1. AgTaWO6 in R3, at 600 K: r2SCAN lattice contribution to the thermal conductivity 2.7 W/mK, κ_lat without phonon-isotope scattering 2.7 W/mK, phonon thermal conductivity κph in grains of size 100 nm 2.6 W/mK, phononic thermal diffusivity 0.91 mm²/s, volumetric heat capacity at constant volume 2.98 MJ/(m³ K), heat-capacity-weighted relative anharmonic linewidth (% of phonon frequency) 6.6